When SrAu₂SiSe₄ (#23) is calculated with HSE06 hybrid DFT, the calculated band gap is 1.3 eV.

We ran r2SCAN meta-GGA on Ti₄Al₂CO (#164) and found that its calculated band gap is 0.0 eV.

We ran r²SCAN+U on Ra₂MnTiO₅ (#46) and found that its calculated band gap is 1.8 eV.

When BeZnSn₂As₄ (#82) is calculated with HSE06 hybrid DFT, the calculated band gap is 1.1 eV.

We ran DFT (PBEsol) on SrPt₆As₂ (#205) and found that its calculated band gap is 0.0 eV.

When MoCl₃ (#193) is calculated with r²SCAN+U+rVV10, the calculated band gap is 3.7 eV.

When AgCd2InS4 (Cm) is calculated with G0W0 with spin-orbit coupling, the calculated band gap is 1.3 eV.

We ran r2SCAN meta-GGA on UAl (#63) and found that its calculated band gap is 0.0 eV.